| Crystal | Space group | Functional | Net moment [μB per atom] |
|---|---|---|---|
| ordered Zr0.25Ti0.75Fe2 | No. 115 | DFT (r2SCAN) | 1.1 |